DFT results

With DFT-PBE, we obtain for a free-standing 2D crystal of 1T-PtSe$_{2}$ (N = 4 layers) (remark: doubtful) a work function of 4.8 eV. With DFT-PBE, we obtain for hexagonal YNiAl(10$\bar{1}$0) surface (P$\bar{6}$2m) (12.1 Å thick layer) a work function of 3.0 eV. With DFT-PBEsol, we obtain for cubic Ni$_{2}$AgSn(110) surface (Fm$\bar{3}$m) (8.6 Å thick layer) a work function of 4.7 eV. With DFT (r2SCAN), we obtain for the (001) surface of Zr2TaC2N (I4/mmm) (13.7 Å film) a work function of 2.9 eV.